ωB97X-D3(BJ) run on gaseous Sc(NH2)2, name: diamidoscandium finished: Sc–N distance (center to ligand) = 1.976 Å, N-Sc-N bond angle = 123 deg
optB88-vdW//rev-vdW-DF2 run on Rh(CH2CHCH2)(CO)2 adsorbate on Rh(211) (remark: the same calculation in rev-vdW-DF2 missed its lab check on binding energies) finished: ΔG of adsorption at 200 °C and a pressure of 10 Pa, harmonic adsorbate model = -2.78 eV, ΔG of adsorption at 300 °C and a pressure of 10 Pa, harmonic adsorbate model = -2.49 eV, ΔG of adsorption at 400 °C and a pressure of 10 Pa, harmonic adsorbate model = -2.20 eV
PBEsol on r2SCAN geometries run on pair of W(110) electrodes separated by amorphous HfO2, model's only W atom bonded to nine W and one O in the electrode in a stack (remark: atoms' shifts narrowly missed their lab check; one small model of the interface; the stack has a lower, rebuilt form) finished: initial-state W 4f CLS vs. the electrode-interior average = -0.05 eV
PBE0-D3(BJ) run on gaseous Te(CF3)Cl finished: μ = 1.72 D, E_HOMO = -7.00 eV, theoretical HOMO-LUMO energy gap = 4.17 eV, zero-point correction = 39.3 kJ/mol, entropy at 298 K and standard pressure = 361 J/(mol K), harmonic wavenumber of the most intense infrared absorption = 1106 cm-1
ωB97M-V//PBE0-D3(BJ) run on gas-phase reaction CH3C(CH2)NCH2 → CH3CCH + CH2NH (remark: not checked against measurements) finished: molar enthalpy of reaction at 298 K = 144.8 kJ/mol
PBEsol on r2SCAN+rVV10 geometries run on perovskite SrTiO3 with 1 Mg for Ti and 1 O vacancy in 4 formula units, lowest arrangement found, stress-free, space group Pm, pseudocubic axes a ≤ b ≤ c (remark: not checked against measurements) finished: site-averaged aa component of the Mg Born effective charge tensor = 2.65 e, mean Born charge of magnesium in the b direction = 2.76 e, mean Mg Born charge Z* parallel to the c axis = 2.01 e, site-averaged aa component of the O Born effective charge tensor = -2.80 e, mean Born charge of oxygen in the b direction = -2.77 e, mean O Born charge Z* parallel to the c axis = -2.65 e
rev-vdW-DF2 run on H atom transfer from adsorbed CHNH to the Al-terminated θ-CuAl2(001) surface, leaving CNH* finished: length of the breaking C-H bond in the transition state = 1.71 Å, rigid-slab imaginary frequency at the first-order saddle point, given as a positive number = 891 cm-1, transition-state net Bader charge of the adsorbate = -2.27 e, zero-point vibrational energy correction to the forward reaction barrier = -0.17 eV
HSE06 hybrid DFT run on magnesia (space group No. 225), vacancy-vacancy pair (V_O–V_O), charge +1, spin 1/2, about D2h symmetry, nucleus: O with 6 Mg at 2.09 to 2.13 Å, 2.09 Å from the atom with the most spin, mean of 2 alike finished: l = 1 component of the spin population in the atom's PAW sphere = 0.011 electrons
ωB97M-V//ωB97X-D3(BJ) run on H atom elimination from AlHF2 upon gas-phase electron capture to leave the AlF2⁻ anion (remark: not checked against measurements) finished: 0 K thermochemical limit for the reaction = 1.63 eV
B3LYP-D4/C-PCM with 12 explicit outer waters run on [Al(C10H12N2O8)]− in water, octahedral, singlet, ligand bound by 2 amine N and 4 carboxyl O; ligand, in any protonation state: ethylenediaminetetraacetate finished: avg. d(Al–O_carboxyl) = 1.877 Å, d_av(Al–N_amine) = 2.079 Å, number of solute–outer water hydrogen bonds with the solute as donor = 0.00, number of hydrogen bonds accepted from outer-sphere water molecules = 9
r2SCAN meta-GGA run on amorphous InGaZnO4 (cooled at 3 K/ps), O atom (bonded to 2 In and 1 Zn; 3.05 Å from the defect) at an O vacancy (charge 0; the missing O was bonded to 2 In and 1 Ga; nearest metals Ga at 1.5 Å, In at 1.8 Å, In at 2.4 Å, Zn at 3.2 Å and Zn at 3.2 Å) (remark: such values missed their lab check; a learned potential made the glass) finished: electric quadrupole coupling constant C_Q of the O-17 nucleus = 5.73 MHz, electric field gradient asymmetry parameter = 0.64
transition-state theory on rev-vdW-DF2//r2SCAN+rVV10 run on bare Cu(111), H2O adsorbed on a full inhibitor layer of 2,2,6,6-tetramethyl-3,5-heptanedione (enol) (bound by Hthd → C11H19O2* + ½ H2; 1.3 per nm²), 1.48 nm² cell, gas at 10 Pa (remark: r2SCAN+rVV10 missed its lab check on layers' densities and losses; includes a rearrangement of the surface) finished: log10 of the equilibrium fractional coverage by the intact molecule at 250 °C, ignoring reactions = -5.9
r2SCAN on HSE06 geometries run on wurtzite GaN (space group P63mc), F on N's site next to a vacancy of Ga, charge +1, spin 1, about Cs symmetry, nucleus: N with 3 Ga at 1.92 to 1.93 Å, with the most spin, mean of 2 alike (remark: the ground state is unsure) finished: ¹⁴N quadrupole coupling constant e²qQ/h = 3.62 MHz, Voronoi atomic spin population ρ = 0.772 electrons
rev-vdW-DF2 run on H2O adsorbate on Ir(211) finished: adsorption-induced change in zero-point energy = 0.08 eV, adsorbate net charge from Bader charge analysis = 0.10 e, ΔΦ upon adsorption (1 adsorbate per 1.09 nm²) = -0.32 eV, highest unscaled harmonic adsorbate frequency ω_max = 3585 cm-1
r2SCAN+rVV10 run on densified glassy SiO2, one CH4 molecule, passing through a ring of 7 Si and 7 O at one periodic cell's bottleneck, centred 1.84 Å from the nearest atom of the undisturbed structure, closest contact 1.99 Å between H of the gas and O of the glass (remark: the glass is a bond-switching model) finished: jump length across the barrier = 5.0 Å, Δr_max of the glass atoms (initial to final state of the jump) = 0.4 Å, activation energy for that single hop out of the shallower well (coarser computational settings) = 2.25 eV, energy barrier for that single jump from its lower-energy side at coarser settings = 2.88 eV
transition-state theory on rev-vdW-DF2//r2SCAN+rVV10 run on otherwise H-terminated Si(110), reaction SiH3CH3(g) → SiH2CH3* + H* (dissociative adsorption; SiH2CH3 goes to the Ge atom and H to the Si atom) at two bonded surface atoms (bare Si and bare Ge), 1.25 nm² surface cell (remark: r2SCAN+rVV10 missed its lab check on barriers) finished: log10 of the rate constant in s⁻¹ from the adsorbed state at 800 °C = 10.0, log10 of the rate constant in s⁻¹ from the adsorbed state at 1000 °C = 10.4
r2SCAN ΔSCF on r2SCAN+rVV10 geometries run on Mo(110) (clean surface), C atom (in C2H5N; bonded to 3 H and N) of the adsorbed product of the step NMe2* → MeN=CH2* + H* (earlier: NMe2 is adsorbed alone), coverage = 0.89/nm2 (remark: its lab check passed, but had no case like this; the product may have lower forms) finished: binding energy E_b of the carbon 1s level with respect to the Fermi energy after calibration to one experimental line = 285.43 eV
rev-vdW-DF2 run on clean Si0.75Ge0.25(001)-2×1, band of the Si-H stretch of SiH bonded to two Cl and Si (one mode per cell) at the reacting site after the step SiH2Cl2(g) → SiHCl2* + H* (at the two atoms of one dimer (bare Si and bare Si)), cell area 2.4 nm² (remark: the product may have lower forms) finished: mean length of the bonds involved in the stretch = 1.494 Å
r2SCAN meta-GGA run on CaF2-type cobalt disilicide, silicon-vacancy-assisted migration of silicon-site boron, path: the lowest for long-range travel (remark: a rival form or path lies close; not checked against measurements) finished: pressure derivative of the migration barrier, dE_m/dP = 2.7 Å³, dE_m/dε for in-plane biaxial strain, (001) plane (ε > 0 in tension, min. over orientations) = -109 meV/%, highest slope of migration energy vs. tensile biaxial strain in the (001) plane among hop orientations = 17 meV/%, lower limit over orientations of the slope of hopping barrier versus tensile strain, uniaxial loading along [100] = -36 meV/%, maximum strain derivative of the migration barrier over orientations, uniaxial stress along [100] (tensile strain positive) = 43 meV/%
harmonic transition-state theory on rev-vdW-DF2 run on COH* decomposition to OH* and C* over Si/Ti-terminated TiSi2(131) (C54 phase, a < b < c) (remark: this method missed its lab check on barriers; the surface itself rearranges) finished: 200 °C forward rate constant, log10(k/s⁻¹) = 10.2, 300 °C forward rate constant, log10(k/s⁻¹) = 10.8, 400 °C forward rate constant, log10(k/s⁻¹) = 11.2, log10 of the reverse rate constant in s⁻¹ at 300 °C, per site at unit coverages = -2.5
ωB97M-V//ωB97X-D3(BJ) run on gas-phase dissociative electron attachment e⁻ + GaMe(SH) → GaMe + SH⁻ (remark: not checked against measurements) finished: 0 K thermochemical limit for the reaction = -0.29 eV
LAK + Landauer transport run on bcc Mo(110) / Al-terminated Cmmm Al2Ti(001) junction, stacking from bottom to top, 14:4 coincidence cell, strain ≤ 2.4%, close-packed rows rotated by 5° from one crystal to the next (remark: the same calculation in r2SCAN missed its lab check on sharp joins of pure metals; an idealized interface) finished: AR = 3.81 fΩ m², electron reflection coefficient R (mean), bottom Mo side incidence = 84.6 %, mean electron reflection probability for incidence from the upper Al2Ti = 48.1 %, Landauer conductance per unit area = 0.1739 ×10¹⁵ S/m²
r2SCAN+rVV10 run on acetylacetone (enol) adsorbed on fluorinated α-Al2O3(0001), with 15.3 bridging F per nm², molecular adsorption, coverage 0.73 nm⁻² finished: min. nonbonded d(O···Al), O in adsorbate, Al in surface = 3.42 Å
DFT (PBEsol) run on wurtzite aluminium nitride (space group No. 186), barium replacing aluminum, charge state -1 (remark: from a small supercell, whose images affect the defect strongly) finished: radial distance R of the 3 nearest N atoms from Ba = 2.36 Å, force constant k of the Ba–N stretch (3 nearest N atoms) = 8.7 eV/Å², distance between Ba and its 4th closest N neighbour = 2.47 Å, Ba–N stretching force constant for the 4th nearest N atom = 6.3 eV/Å²